We ran HISS on a neutral palladium monovacancy (site 3 of 3) in Lu3Pd4 (space group R-3, no. 148) (28-atom supercell) and found that its DOS within ~0.4 eV of E_F is 0.374 states/eV per atom.